the gas-phase dissociative ionization e⁻ + Ru(allyl)I(CO) → Ru(allyl)(CO)⁺ + I + 2 e⁻ by ωB97M-V//ωB97X-D3(BJ) (remark: not checked against measurements) -> thermodynamic threshold (T = 0 K) 9.67 eV
gas-phase dissociative ionization e⁻ + InMe(nBu) → InMe + nBu⁺ (rearranged) + 2 e⁻ by PBE0-D3(BJ)//ωB97X-D3(BJ) (remark: not checked against measurements) -> thermodynamic threshold (T = 0 K) 7.96 eV
electron-induced cleavage of a free PH<sub>2</sub>(SiH<sub>3</sub>) molecule into neutral PH<sub>2</sub>, the SiH<sub>3</sub>⁺ fragment ion and 2 outgoing electrons by PBE0-D3(BJ)//ωB97X-D3(BJ) (remark: not checked against measurements) -> thermodynamic threshold (T = 0 K) 11.17 eV
the gas-phase ion-pair formation e⁻ + α-terpinene → C9H13⁺ (SMILES C[CH]C1=CC=C(C)CC1) + CH3⁻ + e⁻, parent molecule: 1-isopropyl-4-methyl-1,3-cyclohexadiene by B2GP-PLYP-D3(BJ)//ωB97X-D3(BJ) (remark: not checked against measurements) -> thermodynamic threshold (T = 0 K) 8.98 eV